Simulation summary

Formula  Case  Functional  Remark  Stable charge with the Fermi level at the VBM of amorphous Si3N4 [e]  Stable charge with the Fermi level at the CBM of amorphous Si3N4 [e]
arsenic substituting for a threefold-coordinated silicon atom bonded to three nitrogen atoms close to the interface of SiO2 on Si3N4  at a depth of 6.8 Å in amorphous Si3N4 from interface 1  HISS  one site in one model; shallow levels aren't counted  2  -2